## Fm-3m GeTe(100) on I213 Hg3S2Cl2(100)
r²SCAN+rVV10 with HSE06 band edges results
valence offset (film less substrate): 2.34 eV
conduction offset (film less substrate): -0.454 eV

## Pmn21 Te2SO7(010) on P63/mmc SrAgP(10-14), fit 2
r²SCAN+rVV10 with HSE06 band edges results
valence offset (film less substrate): -2.88 eV
conduction offset (film less substrate): 1.00 eV

## P4_2/mnm FeF2 (110)/P4_2/mnm SnO2 (110), coincidence cell 3
r²SCAN+rVV10 with HSE06 band edges results
valence offset (film less substrate): 1.78 eV
conduction offset (film less substrate): 2.64 eV

## I-42d AgAlSe2(101) on I4/mmm Bi2O2Te(103)
r²SCAN+rVV10 with HSE06 band edges results
valence offset (film less substrate): -0.108 eV
conduction offset (film less substrate): 2.00 eV

## R3c BiAlO3 (11-20)/I-42d CuGaSe2 (110)
r²SCAN+rVV10 with HSE06 band edges results
valence offset (film less substrate): -2.70 eV
conduction offset (film less substrate): -0.389 eV

## Pnma GeSe (001)/F-43m CuI (110)
r²SCAN+rVV10 with HSE06 band edges results
valence offset (film less substrate): 0.472 eV
conduction offset (film less substrate): -0.752 eV

## P2/c ScTaO4 (110)/P-4m2 AlInAs2 (100) [zincblende (110)], coincidence cell 2
r²SCAN+rVV10 with HSE06 band edges results
valence offset (film less substrate): -3.72 eV
conduction offset (film less substrate): 0.670 eV

## I-42d CuBSe2 (101)/Fm-3m SrO (100), coincidence cell 2
r²SCAN+rVV10 with HSE06 band edges results
valence offset (film less substrate): 1.25 eV
conduction offset (film less substrate): -1.18 eV

## Pna2_1 ZnSiN2 (010)/Pnma Sr2Si (001), coincidence cell 2
r²SCAN+rVV10 with HSE06 band edges results
valence offset (film less substrate): -2.56 eV
conduction offset (film less substrate): 1.52 eV

## I41/amd HfSiO4(101) on Pa-3 MgSe2(110)
r²SCAN+rVV10 with HSE06 band edges results
valence offset (film less substrate): -3.98 eV
conduction offset (film less substrate): 0.640 eV

## Fm-3m BaO (100)/P4/nmm SrTiN2 (001)
r²SCAN+rVV10 with HSE06 band edges results
valence offset (film less substrate): -1.25 eV
conduction offset (film less substrate): 0.0632 eV

## P6_3/mmc WSe2 (0001)/Pnma GeSe (100)
r²SCAN+rVV10 with HSE06 band edges results
valence offset (film less substrate): -0.311 eV
conduction offset (film less substrate): -0.227 eV

## Cmc2_1 Sr2Nb2O7 (010)/Fd-3m Ge (110), coincidence cell 2
r²SCAN+rVV10 with HSE06 band edges results
valence offset (film less substrate): -4.06 eV
conduction offset (film less substrate): -0.683 eV

## Pnma PbBi2S4 (001)/Fd-3m Ge (100)
r²SCAN+rVV10 with HSE06 band edges results
valence offset (film less substrate): -1.58 eV
conduction offset (film less substrate): -0.965 eV

## C2/c LuNbO4 (110)/F-43m BP (110)
r²SCAN+rVV10 with HSE06 band edges results
valence offset (film less substrate): -1.71 eV
conduction offset (film less substrate): 1.55 eV

## P-3m1 Mg3Sb2 (0001)/Pm-3m SrTiO3 (100)
r²SCAN+rVV10 with HSE06 band edges results
valence offset (film less substrate): 3.36 eV
conduction offset (film less substrate): 0.538 eV